formula, system, theory, remark, number of broken back bonds per cell
H-saturated Ge(111) (one H bonded to each top Ge atom) after 2.4 HCl per nm² have been adsorbed, in-plane supercell area: 1.25 nm2, r²SCAN+rVV10, "a rebuilt layer, which a real surface needn't reach", 3